Computed values

AlNi [Pm-3m], pair of oxygen atoms substituting for nickel in off-center positions, CsCl type structure, 108-site supercell, 2.64 Å apart, on lattice sites 2.86 Å apart, sharing no host neighbours, one O beside 1 Ni and 4 Al, one O beside 4 Al
functional: r2SCAN
displacement of O off the lattice site (the higher of its 2 distinct values): 1.42 Å
shortest O-Al distance: 1.92 Å

Ir [Fm-3m], interstitial-substitutional N-O pair, with O replacing Ir and displaced from the ideal lattice site,, 108-site supercell, 2.27 Å apart, sharing no host neighbours, N beside 3 Ir, O beside 3 Ir
functional: r2SCAN
displacement of O off the lattice site: 1.23 Å